First-principles data

[r2SCAN] monoclinic TaInO4: shear modulus μ = 76 GPa, Young's modulus E = 202 GPa
[r²SCAN+rVV10] CHB (P4/nmm): shear modulus μ = 57 GPa, Young's modulus E = 136 GPa
[r2SCAN] Rb3Po4O12 (Im-3m): shear modulus μ = 87 GPa, Young's modulus E = 211 GPa
[r2SCAN] YCaSi4 (I-4m2): shear modulus μ = 40 GPa, Young's modulus E = 103 GPa